First-principles data

| compound | space group | case | measured | functional | remark | result |
|---|---|---|---|---|---|---|
| Ga$_{2}$NP (010) | #8 | film thickness 5.3 Å | - | r²SCAN+rVV10 | - | γ$_{surf}$ 1.03 J/m2 |
| CoNiCuAl | F-43m | - | - | DFT (LDA) | doubtful: it includes the strain energy of another functional's geometry | formation energy from the elements -0.31 eV per atom |
| Sc$_{2}$HfGa | - | (110) surface slab, roughly 9 angstroms thick, using the ordered phase's crystallographic axes, outermost gallium atoms replaced by aluminum | - | vdW-DF3-opt2 | - | work function 3.99 eV |
| Sc2Ru3Al | Cmmm | - | - | DFT (LDA) | doubtful: it includes the strain energy of another functional's geometry | formation energy from the elements -0.56 eV per atom |
| HgCN$_{2}$ | #14 | substitutional As on the C site (AsC), site fraction 1/8 | - | rVV10 | doubtful: the cell isn't fully relaxed | calculated widest DOS gap near the Fermi level E$_{F}$ 1.190 eV; calculated highest occupied to lowest unoccupied eigenvalue gap 0.116 eV |
| bismuth aluminum gallium oxide (Bi4AlGa3O12) | P2 | - | - | DSH | doubtful: the k-points may have missed a band edge, or a crossing of bands | calculated VBM–CBM gap 3.89 eV |
| ordered AlP$_{0.125}$As$_{0.75}$Sb$_{0.125}$ | #25 | substitutional Sn on the P site (SnP), site fraction 1/4 | - | PBEsol+D3(BJ) | doubtful: it includes the strain energy of another functional's geometry | substitution energy E$_{sub}$ 2.26 eV |
| Ca$_{2}$YZn$_{3}$ | - | (110) surface slab, ~8 Å thick, outermost Ca replaced by Mg | - | hybrid DFT (HSE06) | - | calculated VBM–CBM gap 0.00 eV |
| Pd$_{4}$Cu$_{3}$In$_{2}$ | #12 | neutral Cu on the In site (CuIn), supercell of 36 atoms | - | optB88-vdW | - | average DOS within approximately ±0.4 eV of the Fermi level 0.380 states/eV per atom |
| Ca$_{2}$VIr$_{3}$ | #194 | - | - | vdW-DF-cx | doubtful: it includes the strain energy of another functional's geometry | formation energy from the elements -0.49 eV per atom |
| BaTiO3 | C2221 | Se substituting for O (site 3 of 5), 1 in 18 | undoped BaTiO3 (tetragonal, P4mm): band gap 3.3 eV | hybrid DFT (HSE06) | - | calculated widest DOS gap near the Fermi level E$_{F}$ 2.052 eV; calculated highest occupied to lowest unoccupied eigenvalue gap 2.052 eV |
| CoNiSi | #62 | - | - | optB86b-vdW | - | average DOS within approximately ±0.4 eV of the Fermi level 0.791 states/eV per atom |